compound & space group & system & method & remark & result \\
\hline
Sc3Ag4Ge2 & P31m & - & HSEsol & - & DOS near E$_{F}$ (about ±0.4 eV) 0.353 states/eV per atom \\
rock-salt MgSe & Fm-3m & - & GGA-PBEsol & - & median energy of optical excitations 5.418 eV \\
CaYCu$_{2}$Ge$_{2}$ (11$\bar{2}$0) surface & P$\bar{3}$m1, #164 & 4.2 Å thick film & HISS & - & DOS near E$_{F}$ (about ±0.2 eV) 0.326 states/eV per atom \\
rhodium triphosphide & Im$\bar{3}$, #204 & Ru-on-Rh substitution (RuRh), 1 of 8 replaced & OFR2 & doubtful: it includes the strain energy of another functional's geometry & substitution energy 0.40 eV \\
Rb$_{2}$GeAs$_{2}$ & Ibam, #72 & neutral Rb vacancy defect (VRb), simulation box of 30 atoms & r2SCAN+D3(BJ) & doubtful: the moment doesn't fit the electron count, so bands are partly filled on this k-mesh & net spin magnetic moment per cell 0.888 μB; highest spin moment of any atom 0.077 μB \\
PdSnSe$_{4}$ & P2/m, #10 & atomically thin sheet, layer count 2 & r2SCAN+rVV10 & - & EA 5.22 eV \\
dimanganese boride & I4/mcm, #140 & Fe-on-Mn substitution (FeMn), 1 of 16 replaced & OFR2 & doubtful: it includes the strain energy of another functional's geometry & substitution energy -0.09 eV \\
PdAu2Ag5 & Pbam & - & HSE06 & - & DOS near E$_{F}$ (about ±0.4 eV) 0.240 states/eV per atom \\